Calculated properties

formula, space group, experiment, method, remark, result
Gd3Mg4Ag8, No. 225, -, r2SCAN, -, V/N 21 Å³ per atom
LiFe2OCl5, Cm, -, r²SCAN+U+rVV10, -, calculated min. direct gap 2.14 eV
trivanadium heptoxide, No. 1, "V3O7 (C2/c): density = 3.46 g/cm³ (single crystal, macroscopic density)", r²SCAN+U, -, ρ_calc 3.78 g cm⁻³; E_hull (compound itself excluded from the hull) 81 meV atom⁻¹
potassium hexafluorophosphate, No. 216, -, PBE0, -, calculated band gap 10.6 eV
VMo2C2, No. 29, -, "a learned potential, on a structure that the potential relaxed and DFT didn't", -, "mean atomic volume of the structure optimised with a machine-learned potential and not with DFT 11.02 Å³ per atom; MLIP formation energy (MLIP-relaxed structure, no DFT relaxation) -0.246 eV per atom; machine-learned force field energy above the hull of competing phases (MLFF-optimised geometry, not optimised by DFT) 59 meV atom⁻¹"
Na2MnTe2, No. 72, -, r²SCAN+rVV10, -, G 10 GPa
LuPdTl, No. 189, -, PBE, -, formation energy per atom -0.6 eV per atom
RaSrAt4, Pm, -, r²SCAN+rVV10, -, V/N 50 Å³ per atom
ZrPtP, No. 194, -, r2SCAN, -, magnetic moment per atom 0.0 μB/atom
KAgV2O6, C2/c, -, r²SCAN+U, -, magnetic moment per atom 0.0 μB/atom
BeNi2F9, No. 1, -, r²SCAN+U, the magnetic order is undecided, magnetic moment per atom 0.2 μB/atom
δ-hafnium nitride, -, -, r2SCAN, -, magnetic moment per atom 0.0 μB/atom